1. Cu (fcc) sigma-3 (112)[1-10] symmetric tilt grain boundary containing Zr, solute on the Cu site 2.0 Å away from the interface plane, boundary area of 0.63 nm² per solute atom: r²SCAN (remark: this method missed its lab check) segregation energy from substitutional solution in bulk copper (negative when the solute is bound) 0.02 eV